Simulation summary

rVV10 predicts that CsVOBr3Cl (P1, no. 1) (lattice parameters set to RbVOBr3Cl values) has a lowest optical-branch frequency at the BZ center (negative for an imaginary mode) of 60.01 1/cm.
DFT (PBEsol) gives LaScSe2 (P4/mmm, no. 123) a lowest optical-branch frequency at the BZ center (negative for an imaginary mode) of 66.96 1/cm.
hybrid DFT (HSE06) gives W3Ir5 (Amm2, no. 38) a lowest optical-branch frequency at the BZ center (negative for an imaginary mode) of 103.4 1/cm.
PET-OMat-S+D3(BJ) (machine-learned potential) predicts that Ag2HgGeTe4 (I-42m, no. 121) (+1% biaxial strain parallel to (100)) has a lowest optical-branch frequency at the BZ center (negative for an imaginary mode) of 16.48 1/cm.
r²SCAN+D3(BJ) gives ScSb3Se2Te4 (R3m, no. 160) a lowest optical-branch frequency at the BZ center (negative for an imaginary mode) of 17.87 1/cm.
DFT (PBEsol) predicts that NaKZnS2 (P3m1, no. 156) has a lowest optical-branch frequency at the BZ center (negative for an imaginary mode) of -112.0 1/cm.
SG4 predicts that MgTiAgIn (P4mm) has a lowest optical-branch frequency at the BZ center (negative for an imaginary mode) of 86.37 1/cm.
DFT (r2SCAN) predicts that Pd2Cd3 (P-3m1, no. 164) has a lowest optical-branch frequency at the BZ center (negative for an imaginary mode) of 82.30 1/cm.